compound, space group, theory, calculated band gap [eV]
K2Ru(NO)(NO2)2Cl3, "P2_1/m, #11", r2SCANh, 3.30
MnFeAlO4, "Imma, #74", r2SCAN+U, 0.60
TiPdBe, Pnma, r2SCAN, 0.00
defect chalcopyrite ZnGa2S4, I-4, HSE06, 3.54
Ba2LaTaO6, R-3, HSE06, 5.19
BeCN2, "I-4m2, #119", HSE06, 5.07
anticotunnite lithium sulfide, -, HSE06, 4.94
Ba8Ni, "I-4m2, #119", r2SCAN, 0.00